Calculations on HfTiO4 (space group I41/amd) (on the lattice of HfSiO4) with HSE03 yield a calculated minimum direct band gap of 5.499 eV.